Calculated properties

PBEsol run on Cd₅MgS₆ (Cm, no. 8) finished: softest optical mode frequency at q = 0 (negative if unstable) = 43.05 cm-1, average electronic part of the relative permittivity = 5.864, long-wavelength index of refraction (isotropic average) = 2.422
PET-OMat-S (machine-learned potential) run on BSiPN₄ (R3, no. 146) finished: softest optical mode frequency at q = 0 (negative if unstable) = 213.8 cm-1
CHGNet 0.3.0 (machine-learned potential) run on AlGe₂Sb (I-42d, no. 122), (001) biaxial strain, ε∥ = +1.6%, ε⊥ = 0 (remark: doubtful: it relaxed to a cell whose proportions differ from the given one's by over 8%) finished: softest optical mode frequency at q = 0 (negative if unstable) = 25.88 cm-1
r2SCAN run on ordered Cd₀.₂Zn₀.₈S₀.₂Te₀.₈ (I-4, no. 82) finished: softest optical mode frequency at q = 0 (negative if unstable) = 58.23 cm-1
EAM (force field) run on CuTaTi (P4/nmm, no. 129), 3 GPa finished: softest optical mode frequency at q = 0 (negative if unstable) = 91.79 cm-1
vdW-DF3-opt1 run on TaO (R-3m, no. 166), 8 GPa finished: softest optical mode frequency at q = 0 (negative if unstable) = 213.5 cm-1
PBEsol run on Zr₂Lu₂O₇ pyrochlore finished: softest optical mode frequency at q = 0 (negative if unstable) = 14.55 cm-1
PET-OMat-S (machine-learned potential) run on NiCoAu₂Ca₂P₄ (C222, no. 21) finished: softest optical mode frequency at q = 0 (negative if unstable) = 39.11 cm-1
MACE-MPA-0 (machine-learned potential) run on CdSnO3 (P21/m) finished: softest optical mode frequency at q = 0 (negative if unstable) = 45.15 cm-1
r2SCAN run on Ag2GeS2Te (Cmc21), +1.5% shear strain between [010] and [001] finished: softest optical mode frequency at q = 0 (negative if unstable) = 24.77 cm-1
HSE06 run on YRhBC (P4/nmm) finished: softest optical mode frequency at q = 0 (negative if unstable) = 103.8 cm-1
HSE06 run on Mg2Pt (C2/c) finished: softest optical mode frequency at q = 0 (negative if unstable) = 70.99 cm-1
HISS run on dreyerite (VBiO₄) finished: softest optical mode frequency at q = 0 (negative if unstable) = 49.02 cm-1
HSE06 run on InGdO₃ (R-3c, no. 167) finished: softest optical mode frequency at q = 0 (negative if unstable) = -159.3 cm-1
PET-OMat-S (machine-learned potential) run on AlGa₂PSb₂ (P3m1, no. 156), (10-10) plane strained biaxially by +1% finished: softest optical mode frequency at q = 0 (negative if unstable) = 43.13 cm-1
PBEsol run on CdZn2In2O6 (R3m), +1.5% biaxial strain in the (11-20) plane finished: softest optical mode frequency at q = 0 (negative if unstable) = 42.41 cm-1
r2SCAN run on Pb₂MgS₃ (P3m1, no. 156) finished: softest optical mode frequency at q = 0 (negative if unstable) = -25.34 cm-1
r2SCAN run on TiSiO₄ (I-4m2, no. 119) finished: softest optical mode frequency at q = 0 (negative if unstable) = 255.7 cm-1, average electronic part of the relative permittivity = 4.591, long-wavelength index of refraction (isotropic average) = 2.143, birefringence Δn (ne − no) = 0.069
PBEsol run on Nb₂WZrN₄ (P3m1, no. 156) finished: softest optical mode frequency at q = 0 (negative if unstable) = 90.09 cm-1, basal-plane resistivity due to electron-phonon scattering at room temperature = 59.20 uOhm cm, c-axis resistivity due to electron-phonon scattering at room temperature = 165.3 uOhm cm, electron-phonon coupling strength λ = 1.129, electron mean free path (EMFP) at room temperature = 2.476 nm
r2SCAN run on Hg₃Cd₃Se₂Te₄ (Cm, no. 8), -1.2% [010] uniaxial strain finished: softest optical mode frequency at q = 0 (negative if unstable) = 17.59 cm-1
PET-OMat-S+D3(BJ) (machine-learned potential) run on antiperovskite SnCa₃O, (110) plane strained biaxially by +0.75% finished: softest optical mode frequency at q = 0 (negative if unstable) = 114.2 cm-1
r2SCAN run on Ag₄PdCa (F-43m, no. 216), (111) plane strained biaxially by +1% finished: softest optical mode frequency at q = 0 (negative if unstable) = 29.13 cm-1
r2SCAN run on Cd2HgZnTe4 (P3m1), +4.5% shear strain between [0001] and [11-20] finished: softest optical mode frequency at q = 0 (negative if unstable) = 19.04 cm-1
r2SCAN run on delta-Al₃Pd₂ (P-3m1, no. 164), (11-20) biaxial strain, ε∥ = +2%, ε⊥ = 0 finished: softest optical mode frequency at q = 0 (negative if unstable) = 133.3 cm-1
PBEsol run on GaAgV (P4/nmm, no. 129) finished: softest optical mode frequency at q = 0 (negative if unstable) = 87.80 cm-1, basal-plane resistivity due to electron-phonon scattering at room temperature = 11.96 uOhm cm, c-axis resistivity due to electron-phonon scattering at room temperature = 154.9 uOhm cm, electron-phonon coupling strength λ = 0.305, electron mean free path (EMFP) at room temperature = 8.674 nm
r2SCAN run on WGe₅C₆ (C222, no. 21), 12 GPa finished: softest optical mode frequency at q = 0 (negative if unstable) = 138.6 cm-1
PET-OMat-S (machine-learned potential) run on Cu₂AgPt (P2/m, no. 10) finished: softest optical mode frequency at q = 0 (negative if unstable) = 56.64 cm-1
PBEsol run on SnZr₃O₈ (P-43m, no. 215) finished: softest optical mode frequency at q = 0 (negative if unstable) = 118.7 cm-1
PBEsol run on ordered AlP₀.₆As₀.₄ (R3m, no. 160), (0001) plane strained biaxially by -1.2% finished: softest optical mode frequency at q = 0 (negative if unstable) = 53.87 cm-1, lattice thermal conductivity at room temperature, averaged over x, y and z = 41.33 W/m·K, in-plane (⊥ c) lattice thermal conductivity at room temperature = 48.32 W/m·K, lattice thermal conductivity parallel to c (300 K) = 27.37 W/m·K, average lattice thermal conductivity of the isotopically pure crystal at room temperature = 41.33 W/m·K
SevenNet-0 (machine-learned potential) run on LiNO3 (R32) finished: softest optical mode frequency at q = 0 (negative if unstable) = 145.6 cm-1
r2SCAN run on GaSc₃O (Pm-3m, no. 221) finished: softest optical mode frequency at q = 0 (negative if unstable) = 146.8 cm-1
PBEsol run on MgSr₂S₃ (P-3m1, no. 164) finished: softest optical mode frequency at q = 0 (negative if unstable) = 90.99 cm-1, average electronic part of the relative permittivity = 5.235, long-wavelength index of refraction (isotropic average) = 2.288, birefringence Δn (ne − no) = 0.007